Formula	Symmetry	System	experiment	Method	Remark	Result
CuO	C2/c	-	CuO (phase not stated): ordered moment = 0.68 μB (for Cu, very low temperature)	r²SCAN+U	-	max. atomic moment 0.65 μB; spontaneous magnetization 0.00 T; magnetic energy difference ΔE = E_other − EFM (lowest-energy other order) -68 meV per magnetic atom
Au4MoTe4	P-1	-	-	r²SCAN+rVV10	-	cell volume per atom 23.8 Å³ per atom
As4Zr3	P4/nmm	no spin	-	r²SCAN+rVV10	-	calculated electronic band gap 0.00 eV
Co2InTi2 (100)	P4/mbm	-	-	DFT-r2SCAN	-	surface energy per unit area 1.79 J/m2
Li4Mo5N12NbV2	P-6	-	-	DFT-r2SCAN	-	calculated density 6.43 g cm⁻³; cohesion energy 5.41 eV per atom; N(EF) 0.155 per eV per atom
Mg3Co9Si16O39(CN)F9	P1	-	-	r²SCAN+U+rVV10	-	formation energy from the elements -2.67 eV per atom
CaFeO4Sc	Pnma	-	-	r²SCAN+U	-	cell volume per atom 11.3 Å³ per atom
S2Sc	Pnma	-	-	DFT-HSE06	-	calculated electronic band gap 2.39 eV
Be4LiP3	I4mm	-	-	AFQMC on cohesion (against r²SCAN)	-	cohesive energy correction ΔE_coh from AFQMC -0.07 eV per atom
BaHgSnTe4 (010)	I222	-	-	r²SCAN+rVV10	-	surface energy per unit area 0.31 J/m2
HfMoRu	P4mm	-	-	DFT-r2SCAN	-	cell volume per atom 16.5 Å³ per atom
N5Nb2SrTi	C2/m	-	-	DFT-r2SCAN	-	calculated density 5.50 g cm⁻³; energy above the convex hull of competing phases -13 meV/atom; cohesion energy 6.18 eV per atom; N(EF) 0.14 per eV per atom
B2Be2Pt (001)	Aea2	-	-	DFT-r2SCAN	may be polar	surface energy per unit area 1.57 J/m2
CuO20V8	Amm2	-	-	DFT-r2SCAN	-	cell volume per atom 13.0 Å³ per atom
Al2C3Nb	P-3m1	-	-	r²SCAN+rVV10	-	formation energy from the elements -0.28 eV per atom
Fe6Ni5O16Ti	P2/m	-	-	r²SCAN+U	-	max. atomic moment 3.96 μB; spontaneous magnetization 0.00 T; magnetic energy difference ΔE = E_other − EFM (lowest-energy other order) -169 meV per magnetic atom
C3SnSr2	C2/m	-	-	PET-OMat, harmonic, on a structure that the potential relaxed and DFT didn't	-	minimum optical mode frequency at Γ from a machine-learning force field (MLFF, imaginary modes negative) 30 cm⁻¹; maximum phonon frequency at Γ from a machine-learned interatomic potential (no NAC) 1482 cm⁻¹; lowest cell-doubling zone-boundary phonon frequency (MLIP, imaginary modes shown as negative) 17 cm⁻¹; most negative phonon frequency (MLIP, 0 if no imaginary modes) 0 cm⁻¹; MLIP maximum phonon frequency 1482 cm⁻¹; mean phonon frequency ⟨ω⟩ (MLIP) 462 cm⁻¹
NaAsN2	I-42d	(110) surface	-	DFT-r2SCAN	-	ionization potential 5.60 eV
CuInSe4Si	I-4	light: 638, lifetime: 1, gap: HSE06, bands: semilocal, shift: -0.3	-	AMSET (on r²SCAN's bands)	with an input set by hand	electron mobility in the cell 234.8 cm² V⁻¹ s⁻¹; μh in the photovoltaic cell 17.9 cm² V⁻¹ s⁻¹
CrHf3N5	P21/m	-	-	DFT-r2SCAN	-	cell volume per atom 12.1 Å³ per atom
BiSc2Se5	P-1	-	-	r²SCAN+rVV10	-	formation energy from the elements -1.33 eV per atom
Ag3As	Imm2	-	-	r²SCAN+rVV10	-	formation energy from the elements 0.11 eV per atom
As4CdGe2Zn (103)	I-4	-	-	DFT-r2SCAN	-	surface energy per unit area 0.69 J/m2
Sr2NbN3	Pnma	-	-	the learned potential PET-MAD, at its own relaxed structure and not DFT's	-	equilibrium volume predicted by a machine-learned interatomic potential 17.11 Å³ per atom; formation energy from a machine learning potential at its own optimized geometries -1.221 eV per atom; energy relative to competing phases from a machine-learning potential at its own optimized geometries 75 meV/atom